crystal & system & functional & remark & result \\
\hline
m-HfO₂ & vanadium substituting for Hf, most stable geometry for each charge state & HSE06 hybrid DFT & the supercell may bias an open shell's anisotropy; not checked against measurements & slope of the formation energy with tensile biaxial strain in the (001) plane (charge -1, Fermi level at the valence band top) 26 meV/%; slope of the formation energy with tensile strain under uniaxial stress along [100] (charge -1, Fermi level at the valence band top) -26 meV/% \\
amorphous InGaZnO₄ cooled from the melt at 270 K/ps & O atom (bonded to 2 In and 1 Zn; 2.99 Å from the defect) at an O vacancy holding one H (charge -1; as H on metal; the missing O was bonded to 1 In, 1 Ga and 2 Zn; nearest metals Ga at 1.9 Å, In at 2.2 Å, Zn at 2.2 Å, Zn at 2.7 Å and Zn at 3.6 Å) & r2SCAN meta-GGA & such values missed their lab check; a learned potential made the glass; it may ionize in a larger cell; metals trap two of the electrons, and in HSE06 such forms are almost never as stable as charge +1 & quadrupole coupling C_Q of ¹⁷O 5.62 MHz; field-gradient asymmetry η 0.12 \\
H-passivated Si(100)-2×1 surface made up of H–Si–Si–H dimers & band of the Si-H stretch of SiH bonded to three Si (one mode per cell) at the reacting site before the step Si-H* + SiMe3(NMe2) → Si-SiMe3* + HNMe2, cell area 1.2 nm² & r2SCAN+rVV10 & - & harmonic wavenumber 2156 cm-1; anharmonic wavenumber (Morse estimate) 2075 cm-1; harmonic wavenumber with D in place of H 1551 cm-1 \\
the aqueous cleavage of the Si-Si bond of Si(OH)F-Si on an edge of a ten-atom cage cut from silicon and capped with H, as on a (100) face (a cluster model of silicon) by HF & 3 further explicit waters, etchant at 1 mol/L, associative path & LC-ωPBE-D3(BJ)/SMD//B3LYP-D4 & this method missed its lab check; the change with temperature is unreliable & log10 of the Eyring rate per bond in s⁻¹ (80 °C, 1 mol/L of etchant) 0.6 \\